Computed values

When a two-atom system of uncharged F and Xe in free space (lowest state found, classical two-body scattering using the repulsive portion of V(R), COM collision energy) is calculated with scalar-relativistic PBE0 (remark: not checked against measurements), the momentum-transfer cross section at 100 eV is 3.30 Å², the momentum-transfer cross section at 300 eV is 2.03 Å², the momentum-transfer cross section at 1000 eV is 0.991 Å² and the momentum-transfer cross section at 3000 eV is 0.460 Å².
We ran scalar-relativistic Hartree-Fock on the Be–Be pair (neutral atoms, isolated) (lowest state found, classical two-body scattering using the repulsive portion of V(R), COM collision energy) (remark: not checked against measurements) and found that its momentum-transfer cross section at 100 eV is 0.824 Å², its momentum-transfer cross section at 300 eV is 0.329 Å², its momentum-transfer cross section at 1000 eV is 0.0945 Å² and its momentum-transfer cross section at 3000 eV is 0.0229 Å².
We ran scalar-relativistic LDA on a two-atom system of uncharged N and O in free space (lowest state found, classical two-body scattering using the repulsive portion of V(R), COM collision energy) (remark: not checked against measurements) and found that its momentum-transfer cross section at 100 eV is 1.12 Å², its momentum-transfer cross section at 300 eV is 0.651 Å², its momentum-transfer cross section at 1000 eV is 0.262 Å² and its momentum-transfer cross section at 3000 eV is 0.0881 Å².
We ran scalar-relativistic ωB97M-V on an isolated pair of neutral Rh and Sb atoms (lowest electronic state found, classical scattering by the repulsive part of the potential, by centre-of-mass energy) (remark: not checked against measurements) and found that its momentum-transfer cross section at 100 eV is 5.32 Å², its momentum-transfer cross section at 300 eV is 3.47 Å², its momentum-transfer cross section at 1000 eV is 1.94 Å² and its momentum-transfer cross section at 3000 eV is 1.06 Å².
We ran scalar-relativistic MP2 on the Mo–Mo pair (neutral atoms, isolated) (lowest state found, classical two-body scattering using the repulsive portion of V(R), COM collision energy) (remark: not checked against measurements; less sure, as one determinant describes the pair poorly; far from CCSD(T), as second order isn't enough) and found that its momentum-transfer cross section at 100 eV is 4.32 Å², its momentum-transfer cross section at 300 eV is 2.96 Å², its momentum-transfer cross section at 1000 eV is 1.74 Å² and its momentum-transfer cross section at 3000 eV is 0.918 Å².
We ran scalar-relativistic r2SCAN on a two-atom system of uncharged Cu and Ge in free space (lowest state found, classical two-body scattering using the repulsive portion of V(R), COM collision energy) (remark: not checked against measurements) and found that its momentum-transfer cross section at 100 eV is 3.55 Å², its momentum-transfer cross section at 300 eV is 2.29 Å², its momentum-transfer cross section at 1000 eV is 1.25 Å² and its momentum-transfer cross section at 3000 eV is 0.630 Å².
We ran scalar-relativistic ωB97M-V on a two-atom system of uncharged Ne and Ba in free space (lowest state found, classical two-body scattering using the repulsive portion of V(R), COM collision energy) (remark: not checked against measurements; the basis may hold a barely bound electron too tightly) and found that its momentum-transfer cross section at 3000 eV is 0.499 Å².
When a two-atom system of uncharged P and Xe in free space (lowest state found, classical two-body scattering using the repulsive portion of V(R), COM collision energy) is calculated with scalar-relativistic PBE0 (remark: not checked against measurements), the momentum-transfer cross section at 100 eV is 4.71 Å², the momentum-transfer cross section at 300 eV is 2.71 Å², the momentum-transfer cross section at 1000 eV is 1.34 Å² and the momentum-transfer cross section at 3000 eV is 0.631 Å².
When the Ni–Ni pair (neutral atoms, isolated) (lowest state found, classical two-body scattering using the repulsive portion of V(R), COM collision energy) is calculated with scalar-relativistic ωB97M-V (remark: not checked against measurements), the momentum-transfer cross section at 100 eV is 3.25 Å², the momentum-transfer cross section at 300 eV is 2.04 Å², the momentum-transfer cross section at 1000 eV is 1.08 Å² and the momentum-transfer cross section at 3000 eV is 0.572 Å².
We ran scalar-relativistic LDA on an isolated pair of neutral Rb and Au atoms (lowest electronic state found, classical scattering by the repulsive part of the potential, by centre-of-mass energy) (remark: not checked against measurements) and found that its momentum-transfer cross section at 100 eV is 5.11 Å², its momentum-transfer cross section at 300 eV is 3.34 Å², its momentum-transfer cross section at 1000 eV is 1.93 Å² and its momentum-transfer cross section at 3000 eV is 1.06 Å².
We ran scalar-relativistic ωB97M-V on a two-atom system of uncharged V and Nb in free space (lowest state found, classical two-body scattering using the repulsive portion of V(R), COM collision energy) (remark: not checked against measurements) and found that its momentum-transfer cross section at 100 eV is 3.58 Å², its momentum-transfer cross section at 300 eV is 2.35 Å², its momentum-transfer cross section at 1000 eV is 1.33 Å² and its momentum-transfer cross section at 3000 eV is 0.670 Å².
We ran scalar-relativistic MP2 on an isolated pair of neutral N and La atoms (lowest electronic state found, classical scattering by the repulsive part of the potential, by centre-of-mass energy) (remark: not checked against measurements) and found that its momentum-transfer cross section at 100 eV is 2.98 Å², its momentum-transfer cross section at 300 eV is 1.81 Å², its momentum-transfer cross section at 1000 eV is 0.870 Å² and its momentum-transfer cross section at 3000 eV is 0.394 Å².
We ran scalar-relativistic r2SCAN on a two-atom system of uncharged P and Kr in free space (lowest state found, classical two-body scattering using the repulsive portion of V(R), COM collision energy) (remark: not checked against measurements) and found that its momentum-transfer cross section at 100 eV is 3.95 Å², its momentum-transfer cross section at 300 eV is 2.24 Å², its momentum-transfer cross section at 1000 eV is 1.07 Å² and its momentum-transfer cross section at 3000 eV is 0.502 Å².
When a two-atom system of uncharged P and Ge in free space (lowest state found, classical two-body scattering using the repulsive portion of V(R), COM collision energy) is calculated with scalar-relativistic LDA (remark: not checked against measurements), the momentum-transfer cross section at 100 eV is 3.21 Å², the momentum-transfer cross section at 300 eV is 1.88 Å², the momentum-transfer cross section at 1000 eV is 0.970 Å² and the momentum-transfer cross section at 3000 eV is 0.454 Å².
When a two-atom system of uncharged La and Tl in free space (lowest state found, classical two-body scattering using the repulsive portion of V(R), COM collision energy) is calculated with scalar-relativistic LDA (remark: not checked against measurements), the momentum-transfer cross section at 100 eV is 6.13 Å², the momentum-transfer cross section at 300 eV is 3.97 Å², the momentum-transfer cross section at 1000 eV is 2.33 Å² and the momentum-transfer cross section at 3000 eV is 1.31 Å².
We ran scalar-relativistic PBE0 on the Re–Re pair (neutral atoms, isolated) (lowest state found, classical two-body scattering using the repulsive portion of V(R), COM collision energy) (remark: not checked against measurements) and found that its momentum-transfer cross section at 100 eV is 5.03 Å², its momentum-transfer cross section at 300 eV is 3.49 Å², its momentum-transfer cross section at 1000 eV is 2.15 Å² and its momentum-transfer cross section at 3000 eV is 1.28 Å².
We ran scalar-relativistic CCSD(T) on a two-atom system of uncharged F and Se in free space (lowest state found, classical two-body scattering using the repulsive portion of V(R), COM collision energy) (remark: not checked against measurements) and found that its momentum-transfer cross section at 100 eV is 2.58 Å², its momentum-transfer cross section at 300 eV is 1.59 Å², its momentum-transfer cross section at 1000 eV is 0.754 Å² and its momentum-transfer cross section at 3000 eV is 0.339 Å².
We ran scalar-relativistic LDA on an isolated pair of neutral W and Pt atoms (lowest electronic state found, classical scattering by the repulsive part of the potential, by centre-of-mass energy) (remark: not checked against measurements) and found that its momentum-transfer cross section at 100 eV is 5.19 Å², its momentum-transfer cross section at 300 eV is 3.58 Å², its momentum-transfer cross section at 1000 eV is 2.19 Å² and its momentum-transfer cross section at 3000 eV is 1.30 Å².
We ran scalar-relativistic Hartree-Fock on a two-atom system of uncharged V and Se in free space (lowest state found, classical two-body scattering using the repulsive portion of V(R), COM collision energy) (remark: not checked against measurements) and found that its momentum-transfer cross section at 100 eV is 3.95 Å², its momentum-transfer cross section at 300 eV is 2.39 Å², its momentum-transfer cross section at 1000 eV is 1.19 Å² and its momentum-transfer cross section at 3000 eV is 0.593 Å².
We ran scalar-relativistic MP2 on a two-atom system of uncharged S and Hg in free space (lowest state found, classical two-body scattering using the repulsive portion of V(R), COM collision energy) (remark: not checked against measurements) and found that its momentum-transfer cross section at 100 eV is 4.19 Å² and its momentum-transfer cross section at 300 eV is 2.64 Å².
When an isolated pair of neutral Cs and Pt atoms (lowest electronic state found, classical scattering by the repulsive part of the potential, by centre-of-mass energy) is calculated with scalar-relativistic MP2 (remark: not checked against measurements), the momentum-transfer cross section at 100 eV is 5.73 Å² and the momentum-transfer cross section at 300 eV is 3.87 Å².
We ran scalar-relativistic MP2 on a two-atom system of uncharged H and Ir in free space (lowest state found, classical two-body scattering using the repulsive portion of V(R), COM collision energy) (remark: not checked against measurements) and found that its momentum-transfer cross section at 100 eV is 1.16 Å², its momentum-transfer cross section at 300 eV is 0.589 Å², its momentum-transfer cross section at 1000 eV is 0.231 Å² and its momentum-transfer cross section at 3000 eV is 0.0853 Å².
We ran scalar-relativistic MP2 on a two-atom system of uncharged Cd and Xe in free space (lowest state found, classical two-body scattering using the repulsive portion of V(R), COM collision energy) (remark: not checked against measurements) and found that its momentum-transfer cross section at 100 eV is 5.67 Å² and its momentum-transfer cross section at 300 eV is 3.65 Å².
We ran scalar-relativistic PBE0 on an isolated pair of neutral Mg and Si atoms (lowest electronic state found, classical scattering by the repulsive part of the potential, by centre-of-mass energy) (remark: not checked against measurements) and found that its momentum-transfer cross section at 100 eV is 2.54 Å², its momentum-transfer cross section at 300 eV is 1.38 Å², its momentum-transfer cross section at 1000 eV is 0.603 Å² and its momentum-transfer cross section at 3000 eV is 0.237 Å².